{"formula": "L10 VIr", "sg": "P4/mmm", "case": "Ga substituting for Ir, 25% Ga", "xc": "DFT-HSE06", "electronic density of states near the Fermi level (within about 0.4 eV) [states/eV per atom]": 0.659}
{"formula": "SnAg3Sb", "sg": "P2_1/m", "xc": "optB88-vdW", "electronic density of states near the Fermi level (within about 0.4 eV) [states/eV per atom]": 0.373}
{"formula": "MgLa2MoO6", "sg": "R-3", "case": "neutral La vacancy, 30-atom cell", "xc": "r2SCAN+D3(BJ)-ATM", "electronic density of states near the Fermi level (within about 0.4 eV) [states/eV per atom]": 0.275, "degree of spin polarisation around EF [%]": 78.66, "net magnetic moment of the simulation cell (spin only) [μB]": 3, "largest atomic spin magnetic moment [μB]": 0.888}
{"formula": "Ag2PO4", "sg": "Fddd", "case": "arsenic substituting for phosphorus, 1 out of 6", "xc": "AM05", "electronic density of states near the Fermi level (within about 0.4 eV) [states/eV per atom]": 0.389}
{"formula": "C15 Co2Nb", "sg": "Fd-3m", "xc": "HSEsol", "electronic density of states near the Fermi level (within about 0.4 eV) [states/eV per atom]": 0.892}
{"formula": "PtPdTa8", "sg": "P-1", "xc": "rev-vdW-DF2", "electronic density of states near the Fermi level (within about 0.4 eV) [states/eV per atom]": 0.819}
{"formula": "NiRh7", "sg": "Fm-3m", "case": "zinc substituting for nickel, 1 out of 4", "xc": "DFT-HSE06", "electronic density of states near the Fermi level (within about 0.4 eV) [states/eV per atom]": 0.756, "degree of spin polarisation around EF [%]": -10.58, "net magnetic moment of the simulation cell (spin only) [μB]": 9.318, "largest atomic spin magnetic moment [μB]": 1.352}
{"formula": "FeNi", "sg": "P6_3/mmc", "case": "platinum substituting for nickel, 1 out of 18", "xc": "BEEF-vdW", "electronic density of states near the Fermi level (within about 0.4 eV) [states/eV per atom]": 1.012, "degree of spin polarisation around EF [%]": -52.90, "largest atomic spin magnetic moment [μB]": 2.556}
{"formula": "Al2InY5", "sg": "Fmmm", "case": "neutral missing indium atom, periodic cell with 32 atoms", "xc": "DFT-PBEsol", "electronic density of states near the Fermi level (within about 0.4 eV) [states/eV per atom]": 1.211}
{"formula": "niobium monoxide", "sg": "Pm-3m", "case": "chlorine substituting for oxygen, 1 out of 12", "xc": "DFT-r2SCAN", "electronic density of states near the Fermi level (within about 0.4 eV) [states/eV per atom]": 0.441}
{"formula": "ordered Ta0.5Nb0.5W", "sg": "P4/mmm", "case": "chromium substituting for niobium, 1 out of 8", "xc": "r2SCAN+SOC", "electronic density of states near the Fermi level (within about 0.4 eV) [states/eV per atom]": 0.707}
{"formula": "ditungsten boride", "sg": "I4/mcm", "xc": "HISS", "electronic density of states near the Fermi level (within about 0.4 eV) [states/eV per atom]": 0.379}
{"formula": "NiCo3Pd2Ir2Si4", "sg": "Fmm2", "xc": "PBEsol+SOC", "electronic density of states near the Fermi level (within about 0.4 eV) [states/eV per atom]": 0.913}
{"formula": "Cr4MoHf", "sg": "F-43m", "case": "sodium substituting for hafnium, 1 out of 4", "xc": "r2SCAN+SOC", "electronic density of states near the Fermi level (within about 0.4 eV) [states/eV per atom]": 0.738}
{"formula": "Pd5Au6", "sg": "C2/m", "case": "Pt substituting for Pd (next to 6 Au and 6 Pd), 1 in 15", "xc": "DFT-r2SCAN", "electronic density of states near the Fermi level (within about 0.4 eV) [states/eV per atom]": 0.687}
{"formula": "Ga3AgBa", "sg": "I4mm", "case": "neutral gallium-on-silver antisite defect, periodic cell with 25 atoms", "xc": "r2SCAN+D4+SOC", "electronic density of states near the Fermi level (within about 0.4 eV) [states/eV per atom]": 0.389}
{"formula": "SnSi3C2Ge2", "sg": "P3m1", "case": "neutral C vacancy (site 1 of 4), 48-atom cell", "xc": "DFT-PBEsol", "electronic density of states near the Fermi level (within about 0.4 eV) [states/eV per atom]": 0.195}
{"formula": "TaSn4S6Se4", "sg": "P3m1", "case": "As substituting for S (site 6 of 6), 1 in 18", "xc": "r2SCAN+D3(BJ)", "electronic density of states near the Fermi level (within about 0.4 eV) [states/eV per atom]": 0.274}
{"formula": "AlV2", "sg": "I4/mmm", "xc": "DFT-r2SCAN", "electronic density of states near the Fermi level (within about 0.4 eV) [states/eV per atom]": 0.891}
{"formula": "TiMoS2Se2", "sg": "Pm", "xc": "BEEF-vdW", "electronic density of states near the Fermi level (within about 0.4 eV) [states/eV per atom]": 0.261}
{"formula": "SnTi3", "sg": "Pm-3m", "case": "scandium substituting for titanium, doped with 8.33% scandium", "xc": "DFT-r2SCAN", "electronic density of states near the Fermi level (within about 0.4 eV) [states/eV per atom]": 1.336}
{"formula": "AgAu4Ba2Si3", "sg": "P-4m2", "case": "neutral silver-on-gold antisite defect (site 2 of 3), periodic cell with 30 atoms", "xc": "DFT-PBEsol", "electronic density of states near the Fermi level (within about 0.4 eV) [states/eV per atom]": 0.409}
{"formula": "Ga4Pt5Ba2", "sg": "Fmmm", "xc": "GAM", "electronic density of states near the Fermi level (within about 0.4 eV) [states/eV per atom]": 0.407}
{"formula": "Ag3Sr7", "sg": "P6_3mc", "case": "indium substituting for silver, 1 out of 12", "xc": "optPBE-vdW", "electronic density of states near the Fermi level (within about 0.4 eV) [states/eV per atom]": 0.919}
{"formula": "A15 PtMo3", "sg": "Pm-3n", "xc": "AM05+SOC", "electronic density of states near the Fermi level (within about 0.4 eV) [states/eV per atom]": 1.023}
{"formula": "Pb2FeNbO6", "sg": "Amm2", "case": "neutral O vacancy (next to 2 Fe), 30-atom cell", "xc": "DFT-HSE06", "remark": "not the ground state", "electronic density of states near the Fermi level (within about 0.4 eV) [states/eV per atom]": 0.005, "net magnetic moment of the simulation cell (spin only) [μB]": 13, "largest atomic spin magnetic moment [μB]": 4.058}
{"formula": "Pd5Au2Cu", "sg": "Pbam", "case": "neutral Pd-on-Cu antisite, 32-atom cell", "xc": "SCAN+rVV10", "electronic density of states near the Fermi level (within about 0.4 eV) [states/eV per atom]": 1.103}
{"formula": "SrIn6Ga2", "sg": "P4/mmm", "xc": "r2SCAN+SOC", "electronic density of states near the Fermi level (within about 0.4 eV) [states/eV per atom]": 0.406}
{"formula": "BiPd6La", "sg": "P4/mmm", "xc": "DFT-PBEsol", "electronic density of states near the Fermi level (within about 0.4 eV) [states/eV per atom]": 0.355}
{"formula": "Pt4ScMgSi2", "sg": "Amm2", "case": "neutral missing silicon atom (9-fold site), periodic cell with 24 atoms", "xc": "optB88-vdW", "electronic density of states near the Fermi level (within about 0.4 eV) [states/eV per atom]": 0.353}
{"formula": "distrontium cuprate", "sg": "Immm", "case": "zirconium substituting for copper, 1 out of 5", "xc": "DFT-HSE06", "electronic density of states near the Fermi level (within about 0.4 eV) [states/eV per atom]": 0.208}
{"formula": "SnYMg14", "sg": "Amm2", "case": "neutral carbon interstitial defect, periodic cell with 32 atoms", "xc": "TM", "electronic density of states near the Fermi level (within about 0.4 eV) [states/eV per atom]": 0.423}